Simulation summary

gaseous guan⁺, singlet, rearranged, cation of: the neutral radical of the N,N'-diisopropyl-2-dimethylamidoguanidinato ligand
functional: ωB97X-D3(BJ)
Hirshfeld q$_{min}$(N): -0.17 e
highest q$_{Hirshfeld}$ among the N atoms: 0.02 e